Simulation summary

Compound, Symmetry, Case, Functional, Remark, Q_eff (E_f + E_m) for diffusion via Co vacancies at 300 °C [eV], Q_eff (E_f + E_m) for diffusion via Si vacancies at 300 °C [eV], "Q_eff (300 °C, Co antisite-vacancy pair, formation + migration) [eV]", "Q_eff (300 °C, Si antisite-vacancy pair, formation + migration) [eV]", "Apparent activation energy for interstitial-mediated diffusion at 300 °C, Co interstitial, formation plus migration [eV]", "Apparent activation energy for interstitial-mediated diffusion at 300 °C, Si interstitial, formation plus migration [eV]"
CoSi, P213, 0.2 at.% excess Si, RPBE + dilute-defect thermodynamics, the same calculation in r2SCAN missed its lab check on diffusion in compounds, 3.05, 3.60, 6.98, 4.35, 6.42, 5.37